Simulation summary

[rev-vdW-DF2] α-cristobalite SiO2(101) surface with 4.9 single silanol groups per nm², band of the O-H stretch of OH bonded to Si (one mode per cell) at the reacting site before the step Si-O-H* + HfCl4 → Si-O-HfCl3* + HCl (earlier: SiCl4 binds at O-H and loses Cl as HCl, then H2O replaces the grafted group's Cl with OH, releasing HCl (three times)), 1.6 nm² cell (remark: such values missed their lab check in r2SCAN+rVV10): harmonic wavenumber = 3737 cm-1